## the gas-phase dissociative ionization e⁻ + V(OH) → V + OH⁺ + 2 e⁻
B2GP-PLYP-D3(BJ)//ωB97X-D3(BJ) results
remark: not checked against measurements; a ground state's spin is unsure
thermochemical threshold Eth(0 K): 17.18 eV

## gas-phase dissociative electron attachment e⁻ + AlMe3(PMe3) → AlMe2(PMe3) + CH3⁻
r2SCAN-D4//ωB97X-D3(BJ) results
remark: not checked against measurements
thermochemical threshold Eth(0 K): 3.37 eV

## the gas-phase dissociative ionization e⁻ + CoCp(CO) → CoCp⁺ + CO + 2 e⁻
B2GP-PLYP-D3(BJ)//ωB97X-D3(BJ) results
remark: not checked against measurements
thermochemical threshold Eth(0 K): 9.15 eV

## the gas-phase dissociative ionization e⁻ + Rh(MeCp)(CO) → Rh(MeCp)⁺ + CO + 2 e⁻
PBE0-D3(BJ)//ωB97X-D3(BJ) results
remark: not checked against measurements; a ground state's spin is unsure
thermochemical threshold Eth(0 K): 8.38 eV

## the gas-phase dissociative electron attachment e⁻ + Pt(MeCp) → Pt⁻ + MeCp
r2SCAN-D4//ωB97X-D3(BJ) results
remark: not checked against measurements
thermochemical threshold Eth(0 K): 0.83 eV

## the gas-phase ion-pair formation e⁻ + CrO2Cl2 → CrOCl2⁺ + O⁻ + e⁻
PBE0-D3(BJ)//ωB97X-D3(BJ) results
remark: not checked against measurements; the double hybrid and the other functionals disagree
thermochemical threshold Eth(0 K): 12.73 eV

## electron-impact ion-pair formation from gas-phase RuI2(CO)2 giving RuI(CO)2⁺ and I⁻
CCSD(T)//ωB97X-D3(BJ) results
remark: not checked against measurements
thermochemical threshold Eth(0 K): 7.45 eV

## gas-phase ion-pair formation e⁻ + Ta(NtBu)(NEt2) → Ta(NEt2)⁻ + NtBu⁺ (rearranged) + e⁻
PBE0-D3(BJ)//ωB97X-D3(BJ) results
remark: not checked against measurements
thermochemical threshold Eth(0 K): 11.49 eV